## bond scission of adsorbed CHCC that gives CH* and C2* on the Si-terminated (111) surface of CoSi₂
r2SCAN+rVV10//rev-vdW-DF2 results
remark: not checked against measurements
ΔE of reaction with adsorbates at infinite separation: 0.87 eV

## loss of one Br atom from adsorbed Al(C₂H₅)₃Br to the Al/Sc-terminated Al₃Sc(111) surface, leaving Al(C₂H₅)₃* and Br*
r2SCAN+rVV10//rev-vdW-DF2 results
remark: this method puts whole depositions too far uphill
ΔE of reaction with adsorbates at infinite separation: -0.49 eV

## the aqueous oxidation of the Si-Si bond of Si(SiH3)2(OH)-SiH3 (a cluster model of silicon) by Br2, 3 further explicit waters, etchant at 1 mol/L, one-step oxidation
ωB97M-V/C-PCM//B3LYP-D4 results
remark: this method missed its lab check; the change with temperature is unreliable
lg(k/s⁻¹) per bond from Eyring theory at 80 °C and c(etchant) = 1 mol/L: -0.6

## bare, unpassivated (110) RuAl, C atom (bonded to O and 2 C, and to Ru of the surface; one of 2 alike) of intact adsorbed hexafluoroacetylacetone (enol), coverage 1.00 per nm²
r2SCAN on r2SCAN+rVV10 geometries results
ground-state Bader charge of C: 0.42 e
QTAIM charge of C in the presence of the core hole, including the hole's charge: -0.55 e
change in adsorbate Bader electron population from the ground state to the core-hole state (overestimates electron transfer): 0.78
initial-state C 1s CLS range over like atoms (max − min): 0.20 eV

## gaseous RuI2(CO)⁺, doublet, cation of: carbonyldiiodoruthenium
B2GP-PLYP-D3(BJ)//ωB97X-D3(BJ) results
remark: a ground state's spin is unsure
E_elec(S = 3/2) − E_elec(S = 1/2): 0.21 eV

## SiCl₃N(CH₃)₂ on Si-terminated hexagonal MoSi₂(101̄1)
optB88-vdW//rev-vdW-DF2 results
remark: the same calculation in rev-vdW-DF2 missed its lab check on binding energies
G_ads (harmonic), 10 Pa, 200 °C: 0.54 eV
G_ads (harmonic), 10 Pa, 300 °C: 0.81 eV
G_ads (harmonic), 10 Pa, 400 °C: 1.07 eV

## AlN (aluminium nitride), Niᵢ defect, neutral, 1e20 defects/cm³
PBEsol (partly with r2SCAN force constants) + T-matrix and Boltzmann transport results
remark: the same calculation in r2SCAN missed its lab check
κL (⊥ c, 300 K): 138 W/(m K)
κph(300 K) along c: 138 W/(m K)

## gas-phase dissociation ZnCl(dmae)⁺ (rearranged) → Zn(dmae)⁺ + Cl, dmae: 2-dimethylaminoethoxo
ωB97M-V//ωB97X-D3(BJ) results
remark: not checked against measurements
fragmentation energy at 0 K: 3.07 eV

## PF adsorbate on PtSi(011) with Si termination, indexed with axes b < a < c
rev-vdW-DF2 results
remark: this method missed its lab check
formation energy referenced to gas-phase HF, PH₃ and H₂: -0.72 eV

## β-ZrF4(100) with one added ZrF4 unit, ligand transfer F* + HCl → Cl* + HF, which hands Cl to the added Zr atom (originally bonded to 6 F), 1.54 nm² cell
HSE06-D3(BJ)//r2SCAN+rVV10 results
remark: r2SCAN+rVV10 missed its lab check on barriers; the saddle may be that of another motion
activation barrier relative to the adsorbed state: 0.14 eV
transition-state energy relative to the separated reactants: -0.40 eV
ETS − E_products(ads): 0.29 eV
effective barrier including desorption, defined as the largest rise from any state to a later state: 1.00 eV

## neutral Cl atom interacting with a neutral La atom in vacuum, lowest electronic state found, head-on collision, by centre-of-mass energy
scalar-relativistic LDA results
remark: not checked against measurements
r_min at 1000 eV: 0.587 angstrom
r_min at 3000 eV: 0.4012 angstrom

## O vacancy holding one H in amorphous Ga-Zn oxide (Ga:Zn = 2:1), charge -1, with H bonded to Ga at 1.68 Å, Ga at 1.94 Å, and 2.46 Å from the nearest O
DFT (r2SCAN) results
remark: a learned potential made the glass; this method's wavenumbers just missed their lab check
wavenumber of the stiffest harmonic H mode: 1378 cm^-1
net charge on H by Bader partitioning: -0.49 e